Simulation summary

Task: estimate the HISS result for trigonal TiSeTe (space group P-3m1) (keeping the HfSeTe lattice).
Answer: theoretical band gap 0.00 eV

Task: estimate the SG4 result for KIn4I5 (space group I4/m).
Answer: theoretical band gap 1.60 eV

Q: What does HSE give for double perovskite Ba₂LuNbO₆?
A: The volume is 14.7 Å³ per atom.

Task: estimate the HSE result for tetragonal Y₂BiO₂ (space group I4/mmm) (+1.2% biaxial strain parallel to (100)).
Answer: volume 20.4 Å³ per atom